DFT results

Q: What does harmonic transition-state theory on RPBE//rev-vdW-DF2 give for the reaction Rh(EtCp)* + H* → Rh* + EtCpH* on Rh(211) (EtCpH: 1-ethylcyclopentadiene) (remark: the saddle is only one stage's, and another may be higher; DFT didn't follow the whole path; the saddle is mainly another motion than the bond's breaking)?
A: The log10 of the forward rate constant in s⁻¹ (200 °C, per site at unit coverages) is -0.7, the log10 of the forward rate constant in s⁻¹ (300 °C, per site at unit coverages) is 1.5, the log10 of the forward rate constant in s⁻¹ (400 °C, per site at unit coverages) is 3.1 and the log10 of the backward rate constant in s⁻¹ (300 °C, per site at unit coverages) is 5.9.

Q: What does r²SCAN+rVV10 give for SiMe3(OH) adsorbed on a free monolayer of MoS2 (molecular adsorbate, areal density 0.72 nm⁻²)?
A: The net Bader charge on the adsorbate is 0.00 e and the vacuum level shift on adsorption is -0.25 eV.

Q: What does transition-state theory on ωB97M-V//r²SCAN+rVV10 give for the reaction O-H* + HfCl4 → O-HfCl3* + HCl on amorphous WO3 with an OH density of 4.1 nm⁻², as a model of native W oxide (supercell area 1.46 nm², p_gas = 10 Pa) (remark: r2SCAN+rVV10 missed its lab check on sticking probabilities; one patch of a glass that a learned potential made)?
A: The log10 of the net rate per site in s⁻¹, ignoring competing reactions (150 °C) is 4.2, the log10 of the net rate per site in s⁻¹, ignoring competing reactions (250 °C) is 4.1, the log10 of the net rate per site in s⁻¹, ignoring competing reactions (350 °C) is 4.0 and the log10 of the net rate per site in s⁻¹, ignoring competing reactions (450 °C) is 3.9.

Task: estimate the ωB97M(2)//PBE0-D3(BJ) result for the gas-phase reaction Co(acac)3 + HF → CoF(acac)2 + Hacac (acac: acetylacetonato) (remark: not checked against measurements; the functionals disagree widely; far from the other functionals; a ground state's spin is unsure).
Answer: reaction enthalpy at 298 K 173.9 kJ/mol

Q: What does PBEsol give for cluster of 6 Nb atoms on Cu(111) (without surface reaction) (remark: the same calculation in r2SCAN+rVV10 missed its lab check; a larger cell may hold a lower, longer shape)?
A: The energy of the heaped or upright form less the flat-lying form is 0.49 eV.

Q: What does r²SCAN on r²SCAN+rVV10 geometries give for a free-standing (10-10) film of 13 cation layers cut from α (corundum, R-3c) Al2O3 (indexed on a 4.8 × 4.8 × 13.0 Å cell, bare) (remark: not checked against measurements)?
A: The surface energy (mean of both faces) is 2.40 J/m², the energy relative to the bulk α (corundum, R-3c) phase is 354.5 meV per cation and the magnitude of the difference between its faces' vacuum levels is 0.00 eV.

Task: estimate the HSE06 on r²SCAN geometries result for a Zn atom (bonded to 4 O; 2.85 Å from the defect) at an O vacancy (charge +2; the missing O was bonded to 3 Ga and 1 Zn; nearest metals Ga at 2.1 Å, Ga at 2.3 Å, Ga at 2.8 Å, Zn at 2.9 Å and Ga at 3.1 Å) in amorphous Ga-Zn mixed oxide with a molar Ga-to-Zn ratio of 5:1 (remark: such values missed their lab check; a learned potential made the glass; includes a lasting rearrangement of the glass).
Answer: quadrupole coupling C_Q of ⁶⁷Zn 24.8 MHz

Q: What does r²SCAN+rVV10 give for a Cl atom (bonded to Mo, and to Ir of the surface; Cl-Mo 2.82 Å, Cl-surface Ir 2.36 Å) of intact adsorbed MoOCl4 on bare Ir(111) (coverage 0.98 per nm²) (remark: partly dissociated, with a bond stretched by over 18%; at best metastable, as a reacted form is lower)?
A: The height above the adsorbate-free surface's top heavy atom is 2.4 Å.

Q: What does ωB97M-V//ωB97X-D3(BJ) give for an intermediate of the gas-phase insertion MoOCl3 + SiCl2 → MoO(SiCl3)Cl2 (doublet, with both the old and the new bonds) (remark: not checked against measurements)?
A: The enthalpy at 298 K relative to the separated reactants is -122.6 kJ/mol.

Q: What does r²SCAN+rVV10 give for the reaction Al* + 3 F* + PMe3(g) → AlF3(PMe3)(g) at the added Al atom (originally bonded to 5 F) on α-AlF3(01-12) + 1 AlF3 (1.92 nm^2 surface supercell) (remark: not checked against measurements)?
A: The overall reaction energy per atom removed is 1.83 eV.

Task: estimate the r²SCAN+rVV10 result for an isolated HfO2(111) slab of 3 cation planes built from the cubic P-43m phase (pristine surface, fixed symmetry) (remark: not checked against measurements; keeps its phase only while its symmetry is held).
Answer: effective coordination number in cation layer 1 (counted from the face with the higher vacuum level) 6.6, effective coordination number in cation layer 2 (counted from the face with the higher vacuum level) 7.6 and effective coordination number in cation layer 3 (counted from the face with the higher vacuum level) 6.6

Q: What does HSE06 ΔSCF on r²SCAN+rVV10 geometries give for a C atom (in C2H7O2Si; bonded to 3 H and Si; one of 2 alike) of the adsorbed product of the step O-SiMe2(NMe2)* + H2O2 → O-SiMe2(OOH)* + HNMe2 (earlier: SiMe2(NMe2)2 binds at O-H and loses NMe2 as HNMe2) on silanol-terminated SiO2 (α-cristobalite, (101) face) with 4.9 single ≡Si–OH sites per nm² (0.61 nm⁻² coverage) (remark: not checked against measurements; the product may have lower forms)?
A: The core-level C 1s binding-energy shift (relative to C bonded to 3 H and Si in gaseous SiMe2(NMe2)2) is 0.42 eV.

Q: What does ωB97M-V/SMD//B3LYP-D4 with 12 explicit outer waters give for aqueous [Ga(C4H5NO4)(H2O)3]⁺ (octahedral, singlet, ligand bound by 1 amine N and 2 carboxyl O; ligand, in any protonation state: L-aspartate)?
A: The total intrinsic atomic orbital charge on the outer waters is 0.41 e.

Q: What does HSE06 on r²SCAN+rVV10 geometries give for an unsupported (111) nanosheet comprising 3 cationic layers of orthorhombic Pca21-ZrO2 (polarization along c, 1 F⁻ adsorbed on the positive surface and 1 O replaced by F on the negative surface per 46 Å² cell) (remark: not checked against measurements; the k-mesh can miss a band edge)?
A: The electron affinity (from the bulk band edge, polarization's positive face) is 2.83 eV and the electron affinity (from the bulk band edge, polarization's negative face) is 2.46 eV.

Task: estimate the rev-vdW-DF2 result for SiI2CH3 adsorbed on the Si-terminated (112) surface of tetragonal MoSi2 (remark: this method missed its lab check).
Answer: formation energy (against CH4(g), SiH4(g), HI(g) and H2(g)) -2.62 eV

Q: What does ωB97M-V//ωB97X-D3(BJ) give for the gas-phase ion-pair formation e⁻ + RhMe(CO)2 → Rh(CO)2⁺ + CH3⁻ + e⁻ (remark: not checked against measurements; a ground state's spin is unsure)?
A: The thermochemical threshold energy at 0 K is 9.88 eV.

Task: estimate the HISS result for a peroxy linkage formed by self-trapped holes (charge state +2) in an amorphous oxide of In and Zn in the atomic ratio 2:1 (remark: a learned potential made the glass; not checked against measurements, and a related check on crystals missed).
Answer: standard deviation over sites at the top of the valence band of the transition level (+2/0) 0.12 eV and standard deviation over sites at the top of the valence band of the transition level above valence band (+2/0) 0.11 eV

Q: What does DD-RSH-CAM give for interstitial N (N_i) in alpha-GeSe (Pnma, No. 62)?
A: The distance from the N atom to its nearest neighbour, Ge (charge +1) is 1.86 Å, the distance from the N atom to its nearest neighbour, Se (charge -1) is 1.87 Å and the distance from the N atom to its nearest neighbour, Ge (charge -3) is 1.85 Å.

Q: What does PBE0-D3(BJ)//ωB97X-D3(BJ) give for Rh(NH2)(OAc)2(g) dissociating to Rh(NH2)(OAc)(g) and OAc(g) (remark: not checked against measurements)?
A: The bond dissociation energy at 0 K is 3.03 eV.

Task: estimate the r²SCAN-D4/SMD//B3LYP-D4 with no outer waters result for the aqueous ligand substitution [Si(OH)4] + C6H6O2 → [Si(C6H5O2)(OH)3] + H2O (ligand, in any protonation state: catecholate) (remark: not checked against measurements, and ωB97M-V/SMD's mean absolute error on binding constants is 8.1 log units).
Answer: log10 of the equilibrium constant at 25 °C -3.5

Q: What does PBEsol give for the band of the Si-H stretch of SiH bonded to Ge and two Si (one mode per cell) at the reacting site before the step SiH2Cl2(g) → SiH2Cl* + Cl* (at two bonded surface atoms (bare Ge and bare Ge)) on otherwise hydrogen-covered silicon (110) face (supercell cross-section 1.3 nm²) (remark: not checked against measurements; rough, from few k-points)?
A: The infrared intensity (per cell, summed over both in-plane directions) is 77 km/mol.

Task: estimate the r²SCAN+rVV10 with HSE06 band edges result for As incorporated on the Cd sublattice (AsCd) in wurtzite CdS (P63mc, No. 186) (optimal growth conditions for doping, As at 0 eV and Cd at -1.25 eV on a chemical-potential scale where the pure elements are 0) (remark: not checked against measurements).
Answer: formation energy with Fermi level at valence band top (charge +2) -0.24 eV, formation energy with Fermi level at valence band top (charge +1) 0.02 eV, formation energy with Fermi level at valence band top (charge 0) 1.89 eV, formation energy with Fermi level at valence band top (charge -1) 4.33 eV and formation energy with Fermi level in mid gap 1.13 eV

Q: What does rev-vdW-DF2 give for solid C6H18SSi2 (SMILES C[Si](C)(C)S[Si](C)(C)C) (molecular crystal, space group C2/c, Z = 2 in the primitive cell) (remark: this method missed its lab check on differences between like compounds; this functional's sublimation energies depend on the pseudopotentials)?
A: The static sublimation energy (no vibrations) is 80.3 kJ/mol, the sublimation enthalpy at 298 K is 75.8 kJ/mol, the energy to separate the crystal into unrelaxed molecules is 84.4 kJ/mol and the energy change of a free molecule on relaxing from its shape in the crystal is -4.1 kJ/mol.

Task: estimate the r2SCAN result for an O atom (bonded to 1 In, 1 Ga and 2 Zn at 1.81 to 2.58 Å) in glassy InGaZnO4 (defect-free, melt-quenched sample 3) (remark: such values missed their lab check; a learned potential made the glass).
Answer: quadrupole coupling C_Q of ¹⁷O -3.41 MHz and field-gradient asymmetry η 0.29